{"compound": "Ti2AuB2", "space_group": "Cmmm", "method": "PBEsol", "elastic Debye temperature [K]": 574.2}
{"compound": "CaHgC4N4S4", "space_group": "I-4", "method": "PBEsol", "formation energy [eV per atom]": -0.07}
{"compound": "LaTaAs2", "space_group": "R-3m", "method": "PBEsol", "density of states within about 0.2 eV of the Fermi level [states/eV per atom]": 0.397, "mean Fermi velocity [10⁵ m/s]": 4.206, "shear modulus (Hill average) [GPa]": 54.93, "Young's modulus (Hill average) [GPa]": 141.9, "elastic constant C11 [GPa]": 180.8, "elastic constant C12 [GPa]": 63.22}
{"compound": "Na3In3Se2S4", "space_group": "C2/m", "method": "PBEsol", "formation energy [eV per atom]": -0.86}
{"compound": "SnGe3", "space_group": "R-3m", "system": "+3% uniaxial strain along [11-20]", "method": "HSE06", "energy relative to the unstrained cell [meV/atom]": 7.240, "uniaxial stress, positive in tension [GPa]": 2.965}
{"compound": "MnP-type nickel germanide", "method": "LDA", "density of states within about 0.2 eV of the Fermi level [states/eV per atom]": 0.327}
{"compound": "VNb4N5", "space_group": "P-6m2", "method": "r²SCAN", "formation energy [eV per atom]": -1.30}
{"compound": "BaIr", "space_group": "R-3m", "method": "r²SCAN", "remark": "doubtful", "lowest optical phonon at the zone centre (negative if imaginary) [cm⁻¹]": 58.10}
{"compound": "copper indium diselenide (CuInSe2)", "space_group": "P-4m2", "method": "HSE06", "calculated band gap [eV]": 0.69, "expt.": "CuInSe2 (chalcopyrite, I-42d): band gap = 1.0 eV (direct)"}
{"compound": "NiAs-type IrSn", "space_group": "P63/mmc", "system": "+1.5% biaxial strain in the (11-20) plane, other dimensions held", "method": "r²SCAN", "remark": "without LO-TO splitting", "highest zone-center phonon frequency [cm⁻¹]": 162}
{"compound": "Ti2VBi", "space_group": "P4/mmm", "method": "PBEsol", "density of states within about 0.2 eV of the Fermi level [states/eV per atom]": 0.893, "mean Fermi velocity [10⁵ m/s]": 2.898, "shear modulus (Hill average) [GPa]": 53.62, "Young's modulus (Hill average) [GPa]": 140.9, "elastic constant C11 [GPa]": 197.6, "elastic constant C12 [GPa]": 99.42}
{"compound": "Cd5ZnSSe5", "space_group": "R3", "system": "-0.5% biaxial strain in the (0001) plane", "method": "PBEsol+D3", "calculated band gap [eV]": 0.82}
{"compound": "BeO", "space_group": "I4/m", "method": "PBEsol", "calculated smallest direct gap [eV]": 6.484, "expt.": "BeO (P63mc): band gap = 10.6 eV"}
{"compound": "magnesium pyrovanadate (Mg2V2O7)", "space_group": "C2/m", "system": "on the lattice of Cd2V2O7", "method": "M08-SO", "calculated band gap [eV]": 7.58}
{"compound": "NaInAs2O7", "space_group": "C2", "method": "r²SCAN", "remark": "doubtful", "hole mass (harmonic mean over directions) [m_e]": 3.232}
{"compound": "Sc2LaAl9", "space_group": "R-3m", "method": "PET-OMat-S (machine-learned potential)", "shear modulus (Hill average) [GPa]": 42.79, "Young's modulus (Hill average) [GPa]": 109.2, "elastic constant C11 [GPa]": 137.1, "elastic constant C12 [GPa]": 51.43, "elastic constant C13 [GPa]": 50.49, "elastic constant C33 [GPa]": 152.4}